At the LDA level, neutral antisite Nb on the Ta sublattice (Nb_Ta) in hexagonal ordered Ta0.5Nb0.5N (P-6m2, no. 187) (36-atom simulation cell) shows a density of states within about 0.4 eV of the Fermi energy of 0.101 states/eV per atom. At the WC level, an In-on-W substitution (In_W) (site 2 of 2) in trigonal WSiC2 (P3m1, no. 156) (with 25% indium) shows a density of states within about 0.4 eV of the Fermi energy of 0.288 states/eV per atom. At the r2SCAN+SOC level, hexagonal WN(10-10) (P63mc, no. 186) (slab thickness = 5.0 Å) (remark: doubtful) shows a density of states within about 0.4 eV of the Fermi energy of 0.741 states/eV per atom. At the r2SCAN level, trigonal TaNbN (P3m1, no. 156) shows a density of states within about 0.4 eV of the Fermi energy of 0.415 states/eV per atom. At the PBE level, a Cu-on-Co substitution (Cu_Co) in tetragonal CoPd2Ni (P4/mmm, no. 123) (with 25% copper) shows a density of states within about 0.4 eV of the Fermi energy of 1.292 states/eV per atom, a spin polarization around the Fermi energy of -67.28 %, a total spin moment m_s of the cell of 11.88 μ_B and a maximum site-projected spin moment of 2.124 μ_B. According to PBEsol, a neutral Ga vacancy (10-fold site) in PdGa5 (I4/mcm) (48-atom cell) has a density of states within about 0.4 eV of the Fermi energy of 0.290 states/eV per atom. At the rev-vdW-DF2 level, a Zn-on-Li substitution (Zn_Li) in α-LiBi (with 12.5% zinc) (remark: doubtful: differences from other cells or methods may come from unequal k-meshes, smearings or other settings) shows a density of states within about 0.4 eV of the Fermi energy of 0.360 states/eV per atom. At the LDA level, cubic ordered CdSe0.75S0.25 (Pm-3m, no. 221) shows a density of states within about 0.4 eV of the Fermi energy of 0.170 states/eV per atom. According to optB88-vdW, a neutral Hf vacancy (next to 5 C and 1 N) in Hf3C2N (I4/mmm) (30-atom cell) has a density of states within about 0.4 eV of the Fermi energy of 0.235 states/eV per atom. According to PBE, a neutral Si vacancy (next to 2 Si, 3 Ti and 4 Zr) in ZrTiSi2 (Pmn21) (32-atom cell) has a density of states within about 0.4 eV of the Fermi energy of 0.504 states/eV per atom. According to GFN1-xTB (tight binding), a P-on-S substitution (P_S) (next to 2 Mo and 1 Ti) in orthorhombic TiMo2ReS8 (Pmm2, no. 25) (1 of 16 replaced) has a density of states within about 0.4 eV of the Fermi energy of 0.631 states/eV per atom. At the r2SCAN+D3(BJ) level, a P-on-Ge substitution (P_Ge) (site 9 of 12) in rhombohedral Ge3C (R3m, no. 160) (with 2.78% phosphorus) shows a density of states within about 0.4 eV of the Fermi energy of 0.137 states/eV per atom. According to PBE, the neutral Al vacancy (V_Al) (site 3 of 5) in trigonal ordered W0.5Mo0.5Al5 (P312, no. 149) (36-atom simulation cell) (remark: doubtful: the average over energy may be far from the value at the Fermi level itself, and can even change the other way) has a density of states within about 0.4 eV of the Fermi energy of 0.284 states/eV per atom. According to PBE, monoclinic Mn2AlAs (P21, no. 4) (remark: doubtful: the average over energy may be far from the value at the Fermi level itself, and can even change the other way) has a density of states within about 0.4 eV of the Fermi energy of 0.670 states/eV per atom and a spin polarization around the Fermi energy of -17.09 %. According to r2SCAN, an As-on-Si substitution (As_Si) (5-fold site) in tetragonal ThCoSi3 (I4mm, no. 107) (1 of 15 replaced) (remark: doubtful: the average over energy may be far from the value at the Fermi level itself, and can even change the other way) has a density of states within about 0.4 eV of the Fermi energy of 0.342 states/eV per atom. According to SCC-DFTB (tight binding), a neutral Ag interstitial in 4H-Ag (P63/mmc) (36-atom cell) has a density of states within about 0.4 eV of the Fermi energy of 0.305 states/eV per atom. At the PBEsol level, an Ag-on-Cu substitution (Ag_Cu) in tetragonal CuCr2Se4 (I41/amd, no. 141) (1 of 4 replaced) shows a density of states within about 0.4 eV of the Fermi energy of 0.353 states/eV per atom, a spin polarization around the Fermi energy of 66.43 %, a total spin moment m_s of the cell of 20.54 μ_B and a maximum site-projected spin moment of 2.614 μ_B. According to PBE, monoclinic In2Ga4AlAuSb8 (Cm, no. 8) has a density of states within about 0.4 eV of the Fermi energy of 0.238 states/eV per atom and a ΔH_mix relative to InGa2AlSb4 (Pm) and InGa2AuSb4 (Pm) of 1.791 meV/atom. According to LDA, a Mn-on-Ni substitution (Mn_Ni) (site 1 of 2) in orthorhombic CoNi3Si8 (Pmmm, no. 47) (1 of 6 replaced) has a density of states within about 0.4 eV of the Fermi energy of 0.284 states/eV per atom. According to r2SCAN+D3(BJ), orthorhombic WTiSe4 (Pmma, no. 51) has a density of states within about 0.4 eV of the Fermi energy of 0.432 states/eV per atom. At the PBEsol level, triclinic CdPd7Si4 (P1, no. 1) (near configuration) (remark: doubtful: the cells may differ in a second way, such as a distortion that only some of them made, so their differences needn't come from the stated change) shows a density of states within about 0.4 eV of the Fermi energy of 0.275 states/eV per atom and a pair interaction energy (negative = attractive) of -0.799 eV. At the r2SCAN level, Ni substituting for Co in RhCo (P-6m2) (under +2% of biaxial strain in the (0001) plane, 12.5% Ni) shows a density of states within about 0.4 eV of the Fermi energy of 0.828 states/eV per atom, a spin polarization around the Fermi energy of -43.85 %, a total spin moment m_s of the cell of 20.93 μ_B and a maximum site-projected spin moment of 2.202 μ_B. According to GFN1-xTB (tight binding), a N-on-C substitution (N_C) in triclinic Si4CGe3 (P1, no. 1) (1 of 4 replaced) has a density of states within about 0.4 eV of the Fermi energy of 0.149 states/eV per atom. According to PBEsol, neutral antisite Mo on the Ni sublattice (Mo_Ni) in orthorhombic MoPtNi (Imm2, no. 44) (27-atom simulation cell) has a density of states within about 0.4 eV of the Fermi energy of 0.721 states/eV per atom.